Computed values

r²SCAN+rVV10 gives the reaction Ge-H* + WF6 → Ge-WF5* + HF (ligand exchange on a hydrogen-ended surface) on Ge(100)-(2×1), with one H on each dimer atom (1.28 nm² cell) a W-Ge bond length of the newly formed bond in the product of 2.60 Å.